1. β-Si3N4(0001) with 6.0 NH2 and 6.0 NH per nm², reaction N-SiH3* + N → N-SiH2* + NH (hydrogen abstraction by a radical; following N-H* + SiH3(NiPr2) → N-SiH3* + HNiPr2; the grafted Si is bonded to one NH of the surface), 1.50 nm² cell: transition-state theory on rev-vdW-DF2//r2SCAN+rVV10 (remark: not checked against measurements) lg(r/s⁻¹) per vacant site for reaction from the gas phase at 100 °C and 1 Torr 4.8, lg(r/s⁻¹) per vacant site for reaction from the gas phase at 200 °C and 1 Torr 4.8, lg(r/s⁻¹) per vacant site for reaction from the gas phase at 300 °C and 1 Torr 4.9, lg(r/s⁻¹) per vacant site for reaction from the gas phase at 400 °C and 1 Torr 4.9, log10 surface reaction rate constant (s⁻¹, from the adsorbed state, 100 °C) 10.7, log10 surface reaction rate constant (s⁻¹, from the adsorbed state, 200 °C) 11.0
2. Si(111):Cl, reaction GeCl2(g) + Cl* → GeCl3* (insertion in a surface bond) at a surface Si atom, simulation box cross-sectional area: 1.15 nm2: transition-state theory on HSE06-D3(BJ)//r2SCAN+rVV10 (remark: not checked against measurements) lg(r/s⁻¹) per vacant site for reaction from the gas phase at 400 °C and 1 Torr -8.3, lg(r/s⁻¹) per vacant site for reaction from the gas phase at 600 °C and 1 Torr -6.2, lg(r/s⁻¹) per vacant site for reaction from the gas phase at 800 °C and 1 Torr -4.8, lg(r/s⁻¹) per vacant site for reaction from the gas phase at 1000 °C and 1 Torr -3.9, log10 surface reaction rate constant (s⁻¹, from the adsorbed state, 400 °C) -0.1, log10 surface reaction rate constant (s⁻¹, from the adsorbed state, 600 °C) 2.5
3. low-cristobalite SiO2(101) carrying 4.9 single silanol (≡Si–OH) sites per nm², etch step (*O)3SiCl + H2O(g) → (*O)3Si(OH) + HCl(g) (H2O replacing Cl), simulation box with 1.63 nm² in-plane area: transition-state theory on RPBE//r2SCAN+rVV10 (remark: r2SCAN+rVV10 missed its lab check on barriers; a higher saddle may lie on the way) log10 of the rate of passage through the TS in s⁻¹ per free site from the gas-phase reactant at 1 Torr and 25 °C -13.7, log10 of the rate of passage through the TS in s⁻¹ per free site from the gas-phase reactant at 1 Torr and 250 °C -7.2, log10 of the rate of passage through the TS in s⁻¹ per free site from the gas-phase reactant at 1 Torr and 600 °C -3.6, log10 of the elementary-step rate constant in s⁻¹ from the adsorbed state at T = 25 °C -8.6, log10 of the elementary-step rate constant in s⁻¹ from the adsorbed state at T = 250 °C 0.3, log10 of the elementary-step rate constant in s⁻¹ from the adsorbed state at T = 600 °C 4.9
4. otherwise H-covered 4H-SiC(000-1) with bilayer steps, reaction C2H2(g) → C2H2* (addition to dangling bonds; one C atom bonds to each site) at an atom of a step's edge and a top atom bonded to it (bare Si and bare C), 2.62 nm² cell: transition-state theory on ωB97M-V//r2SCAN+rVV10 (remark: r2SCAN+rVV10 missed its lab check on barriers) log rate (base 10, s⁻¹ per free site) with the gas at 1 Torr as the initial state, at 1100 °C 3.3, log rate (base 10, s⁻¹ per free site) with the gas at 1 Torr as the initial state, at 1350 °C 3.3, log rate (base 10, s⁻¹ per free site) with the gas at 1 Torr as the initial state, at 1600 °C 3.3, log10 k_ads→TS (k in s⁻¹) at 1100 °C 10.9
5. Ge(111), with one H on each top Ge atom, etch step (*Ge)SiI3 + I2(g) → *GeI + SiI4(g) (I2 breaking the last Si-Ge back bond), 1.25 nm² cell: transition-state theory on r2SCAN+rVV10 (remark: this method missed its lab check on barriers; a lower path may exist) log10 of the rate of passage through the TS in s⁻¹ per free site from the gas-phase reactant at 1 Torr and 25 °C -18.9, log10 of the rate of passage through the TS in s⁻¹ per free site from the gas-phase reactant at 1 Torr and 250 °C -10.0, log10 of the rate of passage through the TS in s⁻¹ per free site from the gas-phase reactant at 1 Torr and 600 °C -5.1, log10 of the elementary-step rate constant in s⁻¹ from the adsorbed state at T = 25 °C -16.1, log10 of the elementary-step rate constant in s⁻¹ from the adsorbed state at T = 250 °C -3.8, log10 of the elementary-step rate constant in s⁻¹ from the adsorbed state at T = 600 °C 2.7
6. otherwise Cl-covered Si(001)-2×1, reaction C2H2(g) → C2H2* (addition to dangling bonds; one C atom bonds to each site) at the two atoms of one dimer (bare Ge and bare Ge), 2.36 nm² cell: transition-state theory on HSE06-D3(BJ)//r2SCAN+rVV10 (remark: r2SCAN+rVV10 missed its lab check on barriers) log rate (base 10, s⁻¹ per free site) with the gas at 1 Torr as the initial state, at 1000 °C 4.6, log10 k_ads→TS (k in s⁻¹) at 400 °C 10.4, log10 k_ads→TS (k in s⁻¹) at 600 °C 10.8, log10 k_ads→TS (k in s⁻¹) at 800 °C 11.1, log10 k_ads→TS (k in s⁻¹) at 1000 °C 11.3
7. H-covered GaN(000-1), reaction GaH(g) + H* → GaH2* (insertion in a surface bond) at a surface N atom, H on three top atoms in four, 1.05 nm² cell: transition-state theory on RPBE//r2SCAN+rVV10 (remark: not checked against measurements) log rate (base 10, s⁻¹ per free site) with the gas at 1 Torr as the initial state, at 700 °C 1.2, log rate (base 10, s⁻¹ per free site) with the gas at 1 Torr as the initial state, at 900 °C 1.6, log rate (base 10, s⁻¹ per free site) with the gas at 1 Torr as the initial state, at 1100 °C 1.9, log10 k_ads→TS (k in s⁻¹) at 700 °C 7.3, log10 k_ads→TS (k in s⁻¹) at 900 °C 8.3, log10 k_ads→TS (k in s⁻¹) at 1100 °C 9.1
8. monolayer h-BN, etch step F2(g) → F (near the surface, with no covalent bond to it) + F (on 1 B) (F2 breaking its F-F bond), simulation box with 1.35 nm² in-plane area: transition-state theory on rev-vdW-DF2//r2SCAN+rVV10 (remark: not checked against measurements; a spin crossing wasn't calculated) log10 of the rate of passage through the TS in s⁻¹ per free site from the gas-phase reactant at 1 Torr and 600 °C 4.7, log10 of the elementary-step rate constant in s⁻¹ from the adsorbed state at T = 25 °C 10.1, log10 of the elementary-step rate constant in s⁻¹ from the adsorbed state at T = 250 °C 11.2, log10 of the elementary-step rate constant in s⁻¹ from the adsorbed state at T = 600 °C 11.9
9. clean (2×1)-reconstructed Si0.75Ge0.25(001), reaction SiH4(g) → SiH3* + H* (dissociative adsorption) at the two atoms of one dimer (bare Si and bare Si), slab model with a 2.41 nm² lateral cell: transition-state theory on RPBE//r2SCAN+rVV10 (remark: r2SCAN+rVV10 missed its lab check on barriers; one random arrangement of the alloy) log rate (base 10, s⁻¹ per free site) with the gas at 1 Torr as the initial state, at 400 °C -0.1, log rate (base 10, s⁻¹ per free site) with the gas at 1 Torr as the initial state, at 600 °C 0.6, log rate (base 10, s⁻¹ per free site) with the gas at 1 Torr as the initial state, at 800 °C 1.1, log rate (base 10, s⁻¹ per free site) with the gas at 1 Torr as the initial state, at 1000 °C 1.5
10. InP(110) (clean surface), reaction SiH4(g) → SiH3* + H* (dissociative adsorption; SiH3 goes to the P atom and H to the In atom) at two top atoms that surface each other across a trough (bare In and bare P), simulation box cross-sectional area: 1.47 nm2: transition-state theory on HSE06-D3(BJ)//r2SCAN+rVV10 (remark: r2SCAN+rVV10 missed its lab check on barriers) lg(r/s⁻¹) per vacant site for reaction from the gas phase at 400 °C and 1 Torr 2.8, lg(r/s⁻¹) per vacant site for reaction from the gas phase at 550 °C and 1 Torr 2.7, lg(r/s⁻¹) per vacant site for reaction from the gas phase at 700 °C and 1 Torr 2.7, log10 surface reaction rate constant (s⁻¹, from the adsorbed state, 400 °C) 8.6, log10 surface reaction rate constant (s⁻¹, from the adsorbed state, 550 °C) 9.0, log10 surface reaction rate constant (s⁻¹, from the adsorbed state, 700 °C) 9.2
11. pristine anatase TiO2(101), etch step PF3(g) → F (on 1 Ti) + PF2 (on 1 O and 1 Ti) (PF3 breaking its P-F bond), simulation box with 1.16 nm² in-plane area: transition-state theory on HSE06-D3(BJ)//r2SCAN+rVV10 (remark: not checked against measurements) log10 of the rate of passage through the TS in s⁻¹ per free site from the gas-phase reactant at 1 Torr and 25 °C -4.4, log10 of the rate of passage through the TS in s⁻¹ per free site from the gas-phase reactant at 1 Torr and 250 °C -2.0, log10 of the rate of passage through the TS in s⁻¹ per free site from the gas-phase reactant at 1 Torr and 600 °C -0.6, log10 of the elementary-step rate constant in s⁻¹ from the adsorbed state at T = 25 °C -1.4, log10 of the elementary-step rate constant in s⁻¹ from the adsorbed state at T = 250 °C 4.2, log10 of the elementary-step rate constant in s⁻¹ from the adsorbed state at T = 600 °C 7.2
12. clean Si(001)-(2×1) with one top-layer Sb neighbour that is not bonded to the reaction site, at the nearest like site, reaction AsH3(g) → AsH2* + H* (dissociative adsorption) at the two atoms of one dimer (bare Si and bare Si), slab model with a 2.36 nm² lateral cell: transition-state theory on HSE06-D3(BJ)//r2SCAN+rVV10 (remark: r2SCAN+rVV10 missed its lab check on barriers) log rate (base 10, s⁻¹ per free site) with the gas at 1 Torr as the initial state, at 1000 °C 4.5, log10 k_ads→TS (k in s⁻¹) at 400 °C 8.5, log10 k_ads→TS (k in s⁻¹) at 600 °C 9.5, log10 k_ads→TS (k in s⁻¹) at 800 °C 10.1, log10 k_ads→TS (k in s⁻¹) at 1000 °C 10.5
13. clean AlN(000-1) with a 2×2 Al-adatom reconstruction, reaction H2(g) → H* + H* (dissociative adsorption; H goes to the Al adatom and H to the N rest atom) at an adatom and the nearest rest atom (bare Al and bare N), slab model with a 1.00 nm² lateral cell: transition-state theory on ωB97M-V//r2SCAN+rVV10 (remark: r2SCAN+rVV10 missed its lab check on barriers) log rate (base 10, s⁻¹ per free site) with the gas at 1 Torr as the initial state, at 1100 °C 2.4, log rate (base 10, s⁻¹ per free site) with the gas at 1 Torr as the initial state, at 1350 °C 2.6, log rate (base 10, s⁻¹ per free site) with the gas at 1 Torr as the initial state, at 1600 °C 2.8
14. clean (001) facet of m-HfO2, etch step PF3(g) → F (on 2 Hf) + PF2 (on 1 Hf and 1 O) (PF3 breaking its P-F bond), periodic surface cell, 1.06 nm² in area: transition-state theory on rev-vdW-DF2//r2SCAN+rVV10 (remark: not checked against measurements; the surface is metastable, as it has a lower form) lg(r/s⁻¹) per free surface site at 600 °C, starting from the gas at a pressure of 1 Torr 4.0, log10 k_ads→TS (s⁻¹) at 25 °C, adsorbed state as reactant 11.1, log10 k_ads→TS (s⁻¹) at 250 °C, adsorbed state as reactant 11.6, log10 k_ads→TS (s⁻¹) at 600 °C, adsorbed state as reactant 11.8